DFT results

crystal	case	method	remark	result
low-cristobalite SiO2 (101) facet terminated by single silanols at 4.9/nm²	Zr atom (in C6H20HfN3O3Zr; bonded to 3 O, and to 2 O of the surface) of the adsorbed product of the step Zr-O-H* + Hf(NMe2)4 → Zr-O-Hf(NMe2)3* + HNMe2 (earlier: ZrCl4 binds at O-H and loses Cl as HCl, then H2O replaces the grafted group's Cl with OH, releasing HCl (three times)), coverage 0.61 per nm²	r²SCAN ΔSCF on r²SCAN+rVV10 geometries	not checked against measurements; the product may have lower forms; less sure for a transition metal in a compound	initial-state component of the Zr 3d5/2 binding energy shift with respect to Zr coordinated by 4 Cl atoms in gaseous ZrCl4 -1.21 eV
clean monoclinic ZrO2(-111) slab	surface Zr atom (bonded to 6 O and H, and to Si of the adsorbate; 1.3 Å below the adsorbate-free surface's top heavy atom) beside reacted Si2H6 (split into SiH3 (on O) and SiH3 (on Zr)), coverage 0.75 per nm²	r²SCAN ΔSCF on r²SCAN+rVV10 geometries	its lab check passed, but had no case like this; other products may be lower; less sure for a transition metal in a compound	Zr 3d5/2 CLS in the initial-state approximation, relative to the substrate peak 0.05 eV
clean MgO(100) slab	Zr atom (bonded to 4 Cl, and to O of the surface) of intact adsorbed ZrCl4, coverage 0.71 per nm²	r²SCAN ΔSCF on r²SCAN+rVV10 geometries	not checked against measurements; a bond of the surface opens; less sure for a transition metal in a compound	initial-state component of the Zr 3d5/2 binding energy shift with respect to Zr coordinated by 4 Cl atoms in gaseous ZrCl4 -1.38 eV